Simulation summary

compound; space group; system; functional; remark; result
rhombohedral IrCoGe2Si2; R-3m; -; PET-OMat-S (machine-learned potential); -; energy of formation -0.3 eV per atom
Be4SO3; Amm2; -; MACE-MPA-0 (machine-learned potential); -; bulk modulus 152 GPa
cubic PdAgP; F-43m; -; r²SCAN; -; volume 17 Å³ per atom
orthorhombic GaIn4PAs4; Imm2; -; HISS; -; calculated band gap 1.1 eV
orthorhombic ordered PbSe0.75Te0.25; Cmmm; -; GFN1-xTB (tight binding); -; volume 27 Å³ per atom
orthorhombic Na4Br2IClF4; Amm2; -; PBEsol; -; "shear modulus (Hill average) 11.67 GPa; Young's modulus (Hill average) 29.26 GPa; Poisson's ratio (Hill average) 0.254; longitudinal speed of sound in a polycrystal 3.249 km/s; transverse speed of sound in a polycrystal 1.865 km/s"
tetragonal ZnBeGe2As4; I-4; -; r²SCAN; without LO-TO splitting; top optical phonon 508 cm⁻¹
tetragonal PdLa3Ba; I4mm; -; PBEsol; without LO-TO splitting; top optical phonon 139 cm⁻¹
monoclinic PtNiNb; C2/c; -; HSE06; without LO-TO splitting; top optical phonon 277 cm⁻¹
rhombohedral ScLuB2O6; R-3; uniaxial strain ε = -0.5% along [0001]; CAM-B3LYP; -; "calculated smallest direct gap 9.968 eV; energy relative to the unstrained cell 0.122 meV/atom; uniaxial stress, positive in tension -0.733 GPa"
tetragonal Fe2Sr2OS2Cl2; I4/mmm; -; r²SCAN; -; net moment 0.9 μB per atom
trigonal ordered Ga0.5Al0.5N; P3m1; -; LDA; -; volume 11 Å³ per atom
trigonal Al2W5TiC4; P3m1; -; r²SCAN; -; density of states within about 0.4 eV of the Fermi level 0.577 states/eV per atom
Sr4Pd3PtAs4; C2; -; optB88-vdW; doubtful: it includes the strain energy of another functional's geometry; energy of formation -1.0 eV per atom
Ba3S2Se; P-3m1; -; PET-OMat-S (machine-learned potential); without LO-TO splitting; top optical phonon 223 cm⁻¹
Nowotny–Juza ZnLiN; -; uniaxial strain ε = +0.5% along [111]; PET-OMat-S+D3(BJ) (machine-learned potential); -; "energy relative to the unstrained cell 0.127 meV/atom; uniaxial stress, positive in tension 0.884 GPa"